Simulation summary

* polar orthorhombic (space group No. 29) ZrO₂ co-substituted with La (12.5% of cation sites) and Ge (6.25% of cation sites) plus compensating O-site vacancies (3.12% of O sites), unstressed, disorder represented by a single Zr₂₆La₄Ge₂O₆₂ quasirandom cell: r2SCAN+rVV10 (remark: the polar phase is strongly distorted; a more distorted form of the stress-free polar phase is lower) mean Born effective charge on La atoms 4.29 e, mean Born effective charge on Zr atoms 5.32 e, mean Born effective charge on Ge atoms 3.86 e, mean Born effective charge on O atoms -2.63 e
* Al(CH2CHCH2)I2 adsorbed on Al/Ir-terminated IrAl(110): optB88-vdW//rev-vdW-DF2 (remark: the same calculation in rev-vdW-DF2 missed its lab check) E_ads (negative if bound) -3.56 eV, reaction energy to form it from solid aluminum and gaseous CH₄, HI and H₂ -2.35 eV
* arsenic selenide (space group C2/m), point defect Niᵢ: DD-RSH-CAM (remark: this charge state isn't settled) d_min(Ni–Se), q = +2 2.59 Å
* tetragonal polymorph of ZrO₂ (P42/nmc) with 3.12% of its cation sites taken by La and 3.12% by Nb, unstressed, disorder represented by a single Zr₃₀LaNbO₆₄ quasirandom cell: r2SCAN+rVV10 La effective coordination number 7.8, mean interatomic distance from La to its bonded neighbors 2.398 Å, Zr effective coordination number 6.6, mean interatomic distance from Zr to its bonded neighbors 2.153 Å, Nb effective coordination number 4.2, mean interatomic distance from Nb to its bonded neighbors 1.913 Å
* EtOH adsorbed on a free monolayer of h-BN, intact molecule, surface coverage 0.74 nm^-2: r2SCAN+rVV10 surface preparation energy (distortion to the adsorption geometry) 0.01 eV, molecular deformation energy on adsorption 0.00 eV, adsorbate-slab interaction energy, excluding deformation energies -0.29 eV, nonlocal dispersion contribution to the adsorption energy -0.16 eV
* amorphous HfO2 with 6.7 OH per nm², reaction O-H* + Hf(NMe2)4 → O-Hf(NMe2)3* + HNMe2 (Hf(NMe2)4 = tetrakis(dimethylamido)hafnium) at a full inhibitor layer of butylamine (bound by BuNH2 + OH* → C4H10N* + H2O; 4.2 per nm²), less one molecule per cell,, 1.19 nm² cell, gas at 10 Pa: transition-state theory on optB88-vdW//r2SCAN+rVV10 (remark: not checked against measurements; from a constrained structure, not a true saddle; one patch of a glass that a learned potential made; the separated products may be too high; the top may be a constrained point on the way into the layer; with estimated vibrations) base-10 logarithm of the per-site net rate in s⁻¹ at 150 °C, assuming no competing reactions -3.0, base-10 logarithm of the per-site net rate in s⁻¹ at 250 °C, assuming no competing reactions -3.9, base-10 logarithm of the per-site net rate in s⁻¹ at 350 °C, assuming no competing reactions -4.5
* clean Ru(0001) surface, reaction [C5H6O2]H* + HfCp(NMe2)3 → [C5H6O2]Hf(C5H5)(NMe2)2* + HNMe2 (HfCp(NMe2)3 = (cyclopentadienyl)tris(dimethylamido)hafnium) at a full inhibitor layer of acetylacetone (enol) (bound by Hacac → C5H7O2* + ½ H2; 2.5 per nm²), less one molecule per cell,, 1.57 nm² supercell, gas pressure 10 Pa: transition-state theory on optB88-vdW//r2SCAN+rVV10 (remark: not checked against measurements; with estimated vibrations) base-10 logarithm of the per-site net rate in s⁻¹ at 150 °C, assuming no competing reactions 4.1, base-10 logarithm of the per-site net rate in s⁻¹ at 250 °C, assuming no competing reactions 3.5, base-10 logarithm of the per-site net rate in s⁻¹ at 350 °C, assuming no competing reactions 1.9
* a free-standing (110) film of 8 cation layers cut from monoclinic (P21/c) ZrO2, with 3 NH3 taken up on each face per 39 Å² cell: r2SCAN+rVV10 (remark: not checked against measurements) percentage change from bulk in the separation of cation layers 1 and 2 (labelled from the surface inwards, mean of upper and lower faces) -4.8 %, percentage change from bulk in the separation of cation layers 2 and 3 (labelled from the surface inwards, mean of upper and lower faces) 1.8 %, percentage change from bulk in the separation of cation layers 3 and 4 (labelled from the surface inwards, mean of upper and lower faces) -1.4 %, percentage change from bulk in the separation of cation layers 4 and 5 (labelled from the surface inwards, mean of upper and lower faces) 0.8 %
* an isolated pair of neutral Ta and Ir atoms, lowest electronic state found, positive if the Ir end is positive: scalar-relativistic r2SCAN μ at 1 Å separation -3.12 D, μ at 1.1 Å separation -3.12 D, μ at 1.2 Å separation -1.67 D, μ at 1.3 Å separation -1.64 D, μ at 1.4 Å separation -0.34 D, μ at 1.5 Å separation -0.68 D
* clean W(110) surface, reaction Ta(NtBu)(NMe2)3 → Ta(NtBu)(NMe2)2* + NMe2* (Ta(NtBu)(NMe2)3 = (tert-butylimido)tris(dimethylamido)tantalum) at a full inhibitor layer of aniline (bound by aniline → C6H6N* + ½ H2; 2.0 per nm²), less one molecule per cell,, 1.48 nm² supercell, gas pressure 10 Pa: transition-state theory on rev-vdW-DF2//r2SCAN+rVV10 (remark: not checked against measurements; an unconfirmed saddle; the product can fall back, so it assumes a further step that takes 1 s; with estimated vibrations) base-10 logarithm of the per-site net rate in s⁻¹ at 150 °C, assuming no competing reactions -0.9, base-10 logarithm of the per-site net rate in s⁻¹ at 250 °C, assuming no competing reactions -0.9, base-10 logarithm of the per-site net rate in s⁻¹ at 350 °C, assuming no competing reactions -3.6
* gas-phase reaction between InCl₃ and CH₃ yielding InCl₂ and CH₃Cl by abstraction: PW6B95-D3(BJ)//ωB97X-D3(BJ) (remark: the same calculation in ωB97M-V missed its lab check on activation energies) doublet TS enthalpy relative to isolated reactants (T = 298 K) 36.6 kJ/mol
* indium gallium oxide (amorphous, 1 In per 1 Ga), O atom (bonded to 2 In and 1 Ga; 3.34 Å from the defect) at an O vacancy holding one H (charge +1; as H on metal; the missing O was bonded to 3 In; nearest metals In at 2.0 Å, In at 2.1 Å, In at 2.5 Å, Ga at 3.2 Å and In at 3.5 Å): DFT-r2SCAN (remark: such values missed their lab check; a learned potential made the glass) ¹⁷O QCC (C_Q) 3.52 MHz, electric field gradient asymmetry parameter 0.27